crystal	symmetry	case	functional	remark	bulk modulus K [GPa]
As<sub>4</sub>S<sub>2</sub>TeSeCl<sub>4</sub>	No. 8	-	PET-OMat-S+D3(BJ) (machine-learned potential)	doubtful: it relaxed to a cell whose proportions differ from the given one's by over 8%	26
Ti<sub>3</sub>Ga<sub>4</sub>	No. 71	-	SevenNet-l3i5 (machine-learned potential)	-	126
CoPtRh<sub>3</sub>Al<sub>3</sub>	No. 99	-	GGA-PBEsol	-	221
Sc<sub>5</sub>PdAl<sub>4</sub>	No. 123	with the lattice vectors of Sc<sub>5</sub>PdGa<sub>4</sub>	GGA-PBEsol	-	98
TiRhCo<sub>2</sub>	No. 123	-	SevenNet-l3i5 (machine-learned potential)	-	182
Ta<sub>3</sub>Pd	No. 63	-	GGA-PBEsol	-	214
Sc<sub>4</sub>PtNi<sub>2</sub>In	No. 166	-	MACE-MPA-0 (machine-learned potential)	-	92
La<sub>4</sub>ZrN<sub>5</sub>	No. 87	-	PET-OMAD-S (machine-learned potential)	-	143